DFT results

We ran DFT (r2SCAN) on Sr2MgTe3 in P-3m1, No. 164 and found that its minimum optical phonon frequency ω_min at the Γ point (imaginary modes negative) is 59.54 1/cm, its mean κ_lat (T = 300 K) is 1.824 W/(m K), its lattice contribution to the thermal conductivity normal to the c axis at 300 K is 1.561 W/(m K), its κph ∥ c at 300 K is 2.351 W/(m K) and its κl,avg (300 K, no isotope scattering) is 1.841 W/(m K).

We ran MACE-MPA-0 (machine-learned potential) on InGaB3P5 in Cm, No. 8 and found that its minimum optical phonon frequency ω_min at the Γ point (imaginary modes negative) is 62.91 1/cm.

We ran PET-OMAD-S (machine-learned potential) on TaMoPd2 in Cmmm, No. 65 and found that its minimum optical phonon frequency ω_min at the Γ point (imaginary modes negative) is 81.48 1/cm.

We ran DFT-PBEsol on Ti2PtAl3 in P3m1, No. 156 and found that its minimum optical phonon frequency ω_min at the Γ point (imaginary modes negative) is 55.59 1/cm.

We ran hybrid DFT (HSE06) on Ta2V3 in Fmmm, No. 69 and found that its minimum optical phonon frequency ω_min at the Γ point (imaginary modes negative) is 48.01 1/cm.

We ran PET-OMAD-S (machine-learned potential) on RuCuAl6 in Cmmm, No. 65 and found that its minimum optical phonon frequency ω_min at the Γ point (imaginary modes negative) is 86.02 1/cm.

When Ga7P2As3Sb2 in R3m, No. 160 is calculated with PET-MAD-S 1.6 (machine-learned potential), the minimum optical phonon frequency ω_min at the Γ point (imaginary modes negative) is 32.93 1/cm.

We ran DFT (r2SCAN) on Hf2C in P-31m, No. 162 and found that its minimum optical phonon frequency ω_min at the Γ point (imaginary modes negative) is 62.19 1/cm.

When ordered ZrS0.75Se0.25Te in P3m1, No. 156 is calculated with r²SCAN+rVV10, the minimum optical phonon frequency ω_min at the Γ point (imaginary modes negative) is 13.07 1/cm.

We ran DFT-PBEsol on Mg2ZnO3 in Cc, No. 9 (-2.4% biaxial strain in the (001) plane) and found that its minimum optical phonon frequency ω_min at the Γ point (imaginary modes negative) is 104.5 1/cm, its mean clamped-ion dielectric constant is 3.527 and its orientationally averaged refractive index in the long-wavelength limit is 1.878.

We ran DFT-PBEsol on Y2Pt3CuAl2 in P3m1, No. 156 and found that its minimum optical phonon frequency ω_min at the Γ point (imaginary modes negative) is 69.29 1/cm, its phonon resistivity ρph perpendicular to c at T = 300 K is 17.21 micro-ohm cm, its c-axis resistivity due to electron-phonon scattering at 300 K is 43.05 micro-ohm cm, its λep is 0.379 and its average distance an electron travels between collisions at 300 K is 7.210 nm.

We ran DFT (r2SCAN) on RbCaAuS2 in Cmme and found that its minimum optical phonon frequency ω_min at the Γ point (imaginary modes negative) is -33.76 1/cm.

We ran vdW-DF2 on HfRuIrAl in F-43m, No. 216 (-1% uniaxial strain along [111]) and found that its minimum optical phonon frequency ω_min at the Γ point (imaginary modes negative) is 152.7 1/cm.

When HfSnPtSe6 in Cm, No. 8 is calculated with r²SCAN+D3(BJ), the minimum optical phonon frequency ω_min at the Γ point (imaginary modes negative) is 39.63 1/cm.

We ran DFT-PBEsol on Cd6SeTe5 in R3 and found that its minimum optical phonon frequency ω_min at the Γ point (imaginary modes negative) is 27.85 1/cm.

We ran DFT (r2SCAN) on CdZnS2 in P3m1 and found that its minimum optical phonon frequency ω_min at the Γ point (imaginary modes negative) is 28.31 1/cm, its mean κ_lat (T = 300 K) is 6.841 W/(m K), its lattice contribution to the thermal conductivity normal to the c axis at 300 K is 7.843 W/(m K) and its κl,avg (300 K, no isotope scattering) is 7.047 W/(m K).

When B20 RuGe (-3% uniaxial strain along [001]) is calculated with DFT-PBEsol, the minimum optical phonon frequency ω_min at the Γ point (imaginary modes negative) is 112.5 1/cm.

We ran DFT (r2SCAN) on TiNiCuAl in F-43m, No. 216 and found that its minimum optical phonon frequency ω_min at the Γ point (imaginary modes negative) is 133.4 1/cm.

We ran DFT (LDA) on TaAl2Cu in P4/mmm and found that its minimum optical phonon frequency ω_min at the Γ point (imaginary modes negative) is 141.1 1/cm.

We ran PBEsol+D3(BJ) on ordered In0.75Ga0.25P in P3m1, No. 156 and found that its minimum optical phonon frequency ω_min at the Γ point (imaginary modes negative) is 43.63 1/cm.

When PdCu2 in C2/m (+1.2% uniaxial strain along [100]) is calculated with MACE-MPA-0 (machine-learned potential), the minimum optical phonon frequency ω_min at the Γ point (imaginary modes negative) is 100.0 1/cm.

When Ba2CuO2F in R-3m is calculated with DFT-PBEsol, the minimum optical phonon frequency ω_min at the Γ point (imaginary modes negative) is 45.28 1/cm, the mean clamped-ion dielectric constant is 3.748, the orientationally averaged refractive index in the long-wavelength limit is 1.936 and the birefringence (ne − no) is -0.137.

When KSrHgP in F-43m, No. 216 is calculated with DFT-PBEsol, the minimum optical phonon frequency ω_min at the Γ point (imaginary modes negative) is 70.06 1/cm and the birefringence (ne − no) is 0.000.

We ran MACE-MPA-0 (machine-learned potential) on In4AsP2Te in Cmmm and found that its minimum optical phonon frequency ω_min at the Γ point (imaginary modes negative) is -36.00 1/cm.

We ran PET-OMAD-S+D3(BJ) (machine-learned potential) on Al7P2As3Sb2 in R3m, No. 160 and found that its minimum optical phonon frequency ω_min at the Γ point (imaginary modes negative) is 34.31 1/cm, its mean κ_lat (T = 300 K) is 18.93 W/(m K), its lattice contribution to the thermal conductivity normal to the c axis at 300 K is 22.57 W/(m K), its κph ∥ c at 300 K is 11.65 W/(m K) and its κl,avg (300 K, no isotope scattering) is 19.07 W/(m K).

We ran DFT (r2SCAN) on ordered Hg0.6Zn0.4Se in R3m, No. 160 and found that its minimum optical phonon frequency ω_min at the Γ point (imaginary modes negative) is 16.07 1/cm.

We ran DFT-PBEsol on Cs2PuCl6 in P-3m1 (+1.6% biaxial strain in the (11-20) plane) and found that its minimum optical phonon frequency ω_min at the Γ point (imaginary modes negative) is 34.78 1/cm.

When TiRuIrPt in Pmmm is calculated with DFT-PBEsol, the minimum optical phonon frequency ω_min at the Γ point (imaginary modes negative) is 112.0 1/cm, the λep is 0.486 and the average distance an electron travels between collisions at 300 K is 5.876 nm.

When L12 Ag3In (-1% uniaxial strain along [111]) is calculated with PET-OMAD-S (machine-learned potential), the minimum optical phonon frequency ω_min at the Γ point (imaginary modes negative) is 90.77 1/cm.

When SrClBr in R-3m, No. 166 is calculated with DFT-PBEsol, the minimum optical phonon frequency ω_min at the Γ point (imaginary modes negative) is 59.34 1/cm.

When CaSc2ZrO6 in R3 (+3.6% shear strain between [11-20] and [0001]) is calculated with DFT-PBEsol, the minimum optical phonon frequency ω_min at the Γ point (imaginary modes negative) is 170.1 1/cm, the mean clamped-ion dielectric constant is 4.559 and the orientationally averaged refractive index in the long-wavelength limit is 2.135.

We ran DFT-PBEsol on Hg4Cd3Se2Te5 in R3m, No. 160 and found that its minimum optical phonon frequency ω_min at the Γ point (imaginary modes negative) is 13.53 1/cm.